## orthorhombic O2ScTa (space group Pnnm), under biaxial strain of -0.5% in the (100) plane
PBE results
average DOS within approximately ±0.2 eV of the Fermi level: 0.305 states/eV per atom